| crystal | symmetry | theory | average O-site bond length (4 nearest neighbors) [Å] |
|---|---|---|---|
| Cu2CdSiO2Te2 | C2, #5 | r2SCAN | 2.130 |
| Cu2GaAlO2Se2 | C2, #5 | r2SCAN | 2.072 |